r2SCAN+D3(BJ)-ATM predicts that Y3Sb2Te (P-3m1) has a ΔE$_f$ of -1.52 eV/atom.
rVV10 predicts that a 2D sheet of GeSbTe$_3$ (R3m) (1-layer) has a ΔE$_f$ of 0.02 eV/atom.